RPBE//rev-vdW-DF2 run on elementary step SiH₃Br* + * → SiH₂Br* + H* on Mo(111) (remark: not checked against measurements) finished: reaction energy (each species adsorbed separately) = -0.73 eV
PBEsol ΔSCF on r2SCAN+rVV10 geometries run on Ir(111) surface with a 1/4 ML (2×2) oxygen overlayer in fcc hollow sites, O atom (in O2; bonded to O, and to 2 Ir of the surface) of reacted O3 (split into O2 (on Ir) and O (on Ir)), coverage 0.98 × 10¹⁴ cm⁻² (remark: not checked against measurements; other products may be lower) finished: core-level O 1s binding-energy shift (relative to O bonded to O in gaseous O3, after adding the adsorbate-free surface's work function) = -4.49 eV
r²SCAN run on 11-atomic-layer N-terminated rock-salt TiN(111) interlayer between two C11b-type MoSi₂(110) slabs, layers named in order from the bottom, domain matching 3:7:3 in surface cells, strain within 0.8%, close-packed rows offset in azimuth by 19° then 19° relative to the preceding layer (remark: an idealized interface) finished: interlayer spacing (between the lower MoSi2 and the TiN) = 1.66 Å, shortest Si-N distance (between the lower MoSi2 and the TiN) = 1.82 Å, shortest Si-Ti distance (between the lower MoSi2 and the TiN) = 2.98 Å, shortest Mo-N distance (between the lower MoSi2 and the TiN) = 2.11 Å, shortest Mo-Ti distance (between the lower MoSi2 and the TiN) = 2.80 Å
ωB97M-V//r2SCAN+rVV10 run on InCl₃ precursor or reactant on an unpassivated β-Ga₂O₃(010) surface, molecular adsorbate, areal density 0.73 nm⁻² (remark: not checked against measurements; partly dissociated, with a bond stretched by over 18%; counts from the monomer, though the vapour can be largely dimers; the surface is metastable, as it has a lower form; a bond of the surface opens) finished: adsorption energy (negative if bound) = -3.83 eV
harmonic transition-state theory on optB88-vdW//rev-vdW-DF2 run on dissociation of adsorbed SiH₃SiH₂SiH₂ into adsorbed SiH₂SiH₂ and SiH₃ on the Si-terminated NbSi₂(101̄2) surface (remark: the same calculation in rev-vdW-DF2 missed its lab check on barriers; an adsorbate has partly split) finished: log10 of the backward rate constant in s⁻¹ (300 °C, per site at unit coverages) = 2.6
binary-encounter-Bethe (BEB) theory on Hartree-Fock orbitals with an ωB97M-V threshold run on gaseous InH3(NMe3), name: trihydrido(trimethylamine)indium (remark: not checked against measurements) finished: peak total electron-impact ionization cross section = 15.5 Å², electron energy at the peak of the ionization cross section = 75 eV
r2SCAN+rVV10 run on As dangling bond (backed by two Ga and one As) near the interface of Al2O3 on As-terminated GaAs(001), 1.2 Å into the GaAs from interface 1, the upper As-terminated (001) face of GaAs against Al2O3, total charge 0, reaction: As• + H2 → As-H + H (remark: one path at one site in one model; the released atom ends up bonded, not free; not checked against measurements) finished: reaction energy (final less initial state) = 0.25 eV
r²SCAN run on amorphous oxide with a metal composition of In:Ga:Zn = 1:4:1, 12 non-hydroxyl O atoms (those within 4 Å of the defect) at interstitial H (charge -1; as a hydroxyl; nearest metals Ga at 2.4 Å, Zn at 2.5 Å, Zn at 2.5 Å, Ga at 2.8 Å and In at 3.0 Å) (remark: not checked against measurements; a learned potential made the glass; it may ionize in a larger cell; metals trap two of the electrons, and in HSE06 such forms are almost never as stable as charge +1; without the cell's charged background, about 0.2 eV higher per unit of positive charge) finished: mean initial-state O 1s binding-energy shift (relative to the same atoms without the defect) = 0.02 eV
RPBE on r2SCAN+rVV10 geometries run on short-circuited Rh(001)/BaTiO₃(001)/Rh(001) capacitor with a tetragonal P4mm film, 17 cation planes thick, ending in BaO, fcc Rh strained to fit the film, abrupt single-domain model (remark: the same calculation in HSE06 missed its lab check; a band edge may be pinned at the Fermi level) finished: electron barrier (interface that the polarization points away from) = 0.28 eV, electron barrier (interface that the polarization points toward) = 0.62 eV, hole barrier (interface that the polarization points away from) = 1.64 eV, hole barrier (interface that the polarization points toward) = 1.30 eV
r2SCAN ΔSCF on r2SCAN+rVV10 geometries run on hydroxylated monoclinic HfO2(-111), with 2.3 terminal OH and 2.3 bridging OH per nm², Hf atom (in C10H10ClHf; bonded to 10 C and Cl, and to O of the surface) of the adsorbed product of the step O-H* + HfCp2Cl2 → O-Hf(C5H5)2Cl* + HCl, coverage 0.76 per nm² (remark: its lab check passed, but had no case like this; its calibration, in a metal, may not carry over; the product may have lower forms; less sure for a transition metal in a compound) finished: core-level Hf 4f7/2 binding energy (from the vacuum level of the adsorbate-free surface, calibrated to one measured line) = 21.43 eV
HSE06 run on alpha-quartz O₂Si in #154, point defect As(O), net spin moment: 1 μB for charge 0, 0 μB for charge -1 (remark: a lower state was found; such values missed their lab check) finished: emission width at 0 K (electron capture at charge 0) = 0.60 eV, emission width at 0 K (hole capture at charge -1) = 0.61 eV
HSE06 on r2SCAN geometries run on AlN in #186, ordered alloy with In on 1 of 8 Al sites, wurtzite, charge-neutral Al₇InN₈ supercell, space group P3m1, uniaxial tension along [0001], other stress components relaxed (remark: on a coarse k-mesh that may miss the band edges) finished: band gap (from the highest filled to the lowest empty level, so zero if the guest adds carriers, at r2SCAN's highest stress) = 2.97 eV
r2SCAN+rVV10 run on Si(100)-(2×1), with one H on each dimer atom, full inhibitor layer of acetylacetone (enol) (bound by Hacac + H* → C5H7O2* + H2), 1.18 nm² cell, 3.4 molecules per nm² (remark: this method missed its lab check on layers' densities and losses; this layer may not form) finished: mean reaction energy per molecule = -0.32 eV, reaction energy of putting back the most weakly held molecule = -0.24 eV
detailed balance with unit sticking on r2SCAN+rVV10//rev-vdW-DF2 run on CH₃CH₂I/Co(0001) adsorption system (remark: the same calculation in rev-vdW-DF2 missed its lab check on binding energies) finished: log10 of the desorption rate constant in s⁻¹ (200 °C) = 3.9, log10 of the desorption rate constant in s⁻¹ (300 °C) = 5.9, log10 of the desorption rate constant in s⁻¹ (400 °C) = 7.4
HSE06 run on F-for-O substitution in amorphous In-Ga oxide with 3 In to every 1 Ga, site average (remark: a learned potential made the glass; not checked against measurements) finished: reaction energy of filling the O vacancy (negative if favourable) (from ½F2, charge +2 when empty and +1 when filled, Fermi level at the conduction band minimum) = -3.98 eV
RPBE ΔSCF on r2SCAN+rVV10 geometries run on clean TiN(100), C atom (bonded to 3 H and S) of intact adsorbed MeSO3H, coverage 0.86 × 10¹⁴ cm⁻² (remark: its lab check passed, but had no case like this; at best metastable, as a reacted form is lower) finished: core-level C 1s binding energy (from the Fermi level, calibrated to one measured line) = 287.24 eV
ωB97X-D3(BJ) run on the product complex of the gas-phase silylation Al(CH3CH(CH3)O)(CH3)2 + Si2H6 → Al(SiH3)(CH3)2 + SiH3OCH(CH3)2, singlet finished: Al-O distance (bond that the reaction breaks) = 1.97 Å, Al-O Mayer bond order (bond that the reaction breaks) = 0.41, Si-Si distance (bond that the reaction breaks) = 4.74 Å, Si-Si Mayer bond order (bond that the reaction breaks) = 0.00, Al-Si distance (bond that the reaction forms) = 2.46 Å, Al-Si Mayer bond order (bond that the reaction forms) = 0.85
transition-state theory on ωB97M-V//r2SCAN+rVV10 run on amorphous Al2O3 with 7.2 OH per nm², reaction O-H* + HfCp(OMe)3 → O-Hf(C5H5)(OMe)2* + MeOH (HfCp(OMe)3 = (cyclopentadienyl)trimethoxohafnium), 1.11 nm² cell, gas at 10 Pa (remark: r2SCAN+rVV10 missed its lab check on sticking probabilities; a lower path may exist; one patch of a glass that a learned potential made; the slab has a lower form) finished: log10 of the net rate per site in s⁻¹, ignoring competing reactions (150 °C) = 4.1, log10 of the net rate per site in s⁻¹, ignoring competing reactions (250 °C) = 4.1, log10 of the net rate per site in s⁻¹, ignoring competing reactions (350 °C) = 4.1, log10 of the net rate per site in s⁻¹, ignoring competing reactions (450 °C) = 4.0
HSE06 + Boltzmann transport with a constant mean free path run on Li₃Pd in #225, DFT-r2SCAN optimised crystal structure (remark: the same calculation in r2SCAN missed its lab check) finished: apparent carrier density from the size of the mean Hall coefficient at 295 K = 2.24 ×10²² cm⁻³, Hall mobility at 295 K per nm of mean free path = 2.10 cm²/(V s)
r2SCAN + Landauer transport run on (5 1̄ 2)//(2 1̄ 1̄) asymmetric boundary (56°) in FeB-structured TiSi (remark: this method missed its lab check on pure metals' clean boundaries; a lower structure may exist) finished: specific resistance = 6.00 fΩ m², mean electron reflection probability (incident from the (5 -1 2) grain) = 59.1 %, mean electron reflection probability (incident from the (2 -1 -1) grain) = 59.2 %, Landauer conductance per area = 0.09859 ×10¹⁵ S/m²
HSE06 on r2SCAN geometries run on non-crystalline In-Zn oxide of metal composition In:Zn = 1:3, O atom (bonded to 1 In and 4 Zn; 3.61 Å from the defect) at an O vacancy (charge 0; the missing O was bonded to 1 In and 3 Zn; nearest metals Zn at 1.8 Å, Zn at 1.8 Å, Zn at 1.8 Å, In at 2.2 Å and Zn at 3.1 Å) (remark: such values missed their lab check; a learned potential made the glass; includes a lasting rearrangement of the glass) finished: quadrupole coupling C_Q of ¹⁷O = 2.39 MHz
r2SCAN with HSE06 band edges run on anatase (O₂Ti), point defect Arᵢ, under the most favourable growth conditions for the dopant, Δμ_Ar = 0 eV relative to the elemental phase (remark: a lower state may be missing; the guest may have taken a host atom's site; not checked against measurements) finished: formation energy with Fermi level at valence band top (charge +2) = 1.73 eV, formation energy with Fermi level in mid gap = 5.36 eV
ωB97M-V//ωB97X-D3(BJ) run on gas-phase fragmentation of the YCl₂I⁻ anion to I⁻ and neutral YCl₂ (remark: not checked against measurements) finished: dissociation energy at 0 K = 2.47 eV
r2SCAN ΔSCF on r2SCAN+rVV10 geometries run on hydroxylated monoclinic ZrO2(-111), with 4.5 bridging OH per nm², surface O atom (bonded to 2 H and Zr; donating an H bond to O; 0.9 Å above the adsorbate-free surface's top heavy atom) beside reacted BuPO3H2 (split into C4H10O3P (on Zr) and H (on O)), coverage 0.75 per nm² (remark: its lab check passed, but had no case like this; other products may be lower) finished: core-level O 1s binding energy (from the vacuum level of the adsorbate-free surface, calibrated to one measured line) = 537.96 eV, core-level O 1s binding-energy shift (relative to the substrate's own line) = 3.30 eV, initial-state part of the O 1s shift (relative to the substrate's own line) = 1.39 eV, final-state (screening) part of the O 1s shift (relative to the substrate's own line) = 1.91 eV
r2SCAN + Boltzmann transport with electron-phonon scattering run on 9R Li finished: phonon-limited resistivity at 295 K (along a) = 9.32 μΩ cm, phonon-limited resistivity at 295 K (along c) = 8.79 μΩ cm, phonon-limited resistivity at 295 K (from the conductivity's mean over directions) = 9.14 μΩ cm, electron mean free path at 295 K, as ρλ over the phonon-limited resistivity = 10.7 nm
optB88-vdW//rev-vdW-DF2 run on decomposition of chemisorbed or physisorbed AlH₂Cl to surface-bound AlHCl and H on Al/Ni-terminated NiAl(110) (remark: the same calculation in rev-vdW-DF2 missed its lab check) finished: activation barrier from the adsorbed reactant = 0.10 eV, energy of the transition state relative to the gas-phase reactant = -1.79 eV
r2SCAN with spin–orbit coupling + Boltzmann transport with a constant mean free path run on As₂Mo in #12, structure optimized with r2SCAN, axes chosen so that a > c > b (remark: not checked against measurements) finished: transverse orbital magnetoresistance Δρ/ρ (averaged over three axes, with field times mean free path at 100 T nm) = 1.0 %, transverse orbital magnetoresistance Δρ/ρ (averaged over three axes, with field times mean free path at 1000 T nm) = 40 %, longitudinal orbital magnetoresistance Δρ/ρ (averaged over three axes, with field times mean free path at 100 T nm) = 0.53 %, longitudinal orbital magnetoresistance Δρ/ρ (averaged over three axes, with field times mean free path at 1000 T nm) = 18 %
transition-state theory on r2SCAN+rVV10 run on Cu(111) (clean surface), HfCl4 adsorbed on a full inhibitor layer of CF3COOH (bound by CF3COOH → C2O2F3* + ½ H2; 6.1 per nm²), less one molecule per cell,, 1.48 nm² periodic slab, gas held at 10 Pa (remark: not checked against measurements; it binds more strongly between the inhibitors; rates may be too high at low temperature; with estimated vibrations) finished: log10 of the equilibrium fractional coverage by the intact molecule, ignoring reactions (250 °C) = -6.7
r2SCAN+rVV10 run on organosilicate glass (SiCOH) with one methyl group to each Si (modelled as Si22C22O33H66), reaction Si-CH3 + H2 → Si-H + CH4 of one molecule with one Si-CH3 bond, at one 1.86 Å bond picked for a low transition state, with the attacked Si bonded to 2 O and 2 C, and the leaving C to 3 H and 1 Si at angles of 110°, 111° and 112° to the bond, with the molecule beside it, before it reacts (remark: the glass is a bond-switching model) finished: Bader charge of the attacked Si = 3.05 e, Bader charge of the leaving C = -0.76 e, Bader charge of the molecule's attacking H = 0.02 e, Bader charge of the transferred H = -0.02 e
ωB97M-V//ωB97X-D3(BJ) run on electron-impact cracking of RuHF gas to RuH⁺ + F + 2e⁻ (remark: not checked against measurements; a ground state's spin is unsure) finished: thermochemical threshold energy at 0 K = 12.60 eV
scalar-relativistic r2SCAN run on an isolated pair of neutral Sr and Mo atoms, lowest electronic state found, spin-unrestricted finished: expectation value of S² (2.4 Å apart) = 6.50, expectation value of S² (2.6 Å apart) = 6.65, expectation value of S² (2.8 Å apart) = 12.03, expectation value of S² (3 Å apart) = 12.03
r2SCAN+rVV10 with spin–orbit coupling run on pair of adjacent S vacancies in the same plane of a freestanding puckered SnS monolayer (remark: the same atoms are lower as another defect; such values missed their lab check) finished: transition level above valence band (0/-1) = 1.39 eV, transition level below conduction band (0/-1) = 0.40 eV, transition level relative to the vacuum level (0/-1) = -3.57 eV